At the PBEsol level, Sr2Mn2OSe2F2 (I4/mmm) (spins alternating (101) planes) shows a net magnetization of 0.00 μB per atom.
At the HSE06 level, monoclinic Mg2BaSi2O7 (C2/c) ((001) biaxial strain, ε_∥ = +4.5%, ε_⊥ = 0) shows a frequency of the lowest Γ-point optical mode (negative values denote imaginary frequencies) of 49.24 cm⁻¹.
According to SevenNet-l3i5 (machine-learned potential), TiV2NiSi2 (R-3m) has a mean atomic volume of 15.5 Å³ per atom.
According to BEEF-vdW, tetragonal NiCo2W (P4/mmm) has a Fermi-surface average of v_F of 2.239 10⁵ m/s, a Hill shear modulus of 131.3 GPa, a VRH-averaged elastic modulus E of 336.6 GPa, an elastic stiffness coefficient c11 of 385.1 GPa, an elastic stiffness coefficient c12 of 179.7 GPa and an elastic stiffness coefficient c13 of 203.1 GPa.